Q: What does r2SCAN+D3(BJ) give for senarmontite (antimony trioxide)?
A: The electron effective mass is 0.56 m_e.

Task: estimate the PBE result for HfTi3O8 (space group Cm) (-2.25% biaxial strain in the (001) plane, other dimensions held).
Answer: electron effective mass 0.68 m_e